adsorbate-free Si(001)-(2×1) strained biaxially by −3.0% in the surface plane, reaction SiH3CH3(g) → SiH2CH3* + H* (dissociative adsorption) at the two atoms of one dimer (bare Si and bare Si), A = 2.22 nm² per surface cell by RPBE//r²SCAN+rVV10 (remark: not checked against measurements) => adsorption energy before reaction, E(adsorbed) − E(separated) -0.03 eV, energy of the product relative to the separated reactants -1.56 eV
α-cristobalite SiO2(101) slab terminated by 4.9 single Si–OH groups per nm² of surface, etch step (*O)3SnF + HF(g) → (*O)2SnF2···*OH (HF adding across the Sn-O back bond; Sn in place of the reacting Si atom), simulation cell of 1.63 nm² by r²SCAN+rVV10 (remark: not checked against measurements; a lower adsorbed state, with the proton already passed, may exist) => E_ads = E(surface + reactant) − E(surface) − E(reactant) -0.70 eV
Si0.5Ge0.5(100)-(2×1), with one F on each dimer atom, etch step (*Ge)(*Si)SiF2 + HF(g) → (*Ge)SiF3 + *SiH (HF breaking the Si-Si back bond; once the site has reacted with 1 F2), at the Si that starts bonded to F at 1.59, F at 1.59, Si at 2.34 and Ge at 2.38 Å, whose 2.34 Å bond breaks, 1.22 nm² cell by HSE06-D3(BJ)//r²SCAN+rVV10 (remark: not checked against measurements; one random arrangement of the alloy) => E_ads = E(surface + reactant) − E(surface) − E(reactant) -0.39 eV, E(product) − E(separated reactants) -1.06 eV
4H-SiC(0001), with one H on each top Si atom, reaction Si-H* + MoO2Cl2 → Si-MoO2Cl* + HCl (ligand exchange on a hydrogen-ended surface), A = 0.98 nm² per surface cell by HSE06-D3(BJ)//r²SCAN+rVV10 (remark: not checked against measurements; on the hexagonally stacked one of this polytype's two terraces) => adsorption energy before reaction, E(adsorbed) − E(separated) -0.44 eV, reaction energy for the lowest-energy site found, between separated reactants and separated products 0.84 eV
(0001) surface of β-Si3N4 covered with NH2 (6.0 nm⁻²) and NH (6.0 nm⁻²), reaction N-H* + SiH2Cl2 → N-SiHCl2* + H2 (first ligand exchange), in-plane supercell area of 1.50 nm² by HSE06-D3(BJ)//r²SCAN+rVV10 with a ωB97M-V cluster correction (remark: not checked against measurements) => E(pre-reaction complex) − E(surface) − E(gas-phase reactant) -0.64 eV